diamond cubic Si (Fd-3m), Au on Si's site next to Te on Si's site, in its lowest form at each charge
functional: hybrid DFT (HSE06)
remark: the spin is unsure; it may have changed its form
(+1/0) charge transition level above the VBM at -1% strain under uniaxial stress along [110], most favorable defect orientation: 0.483 eV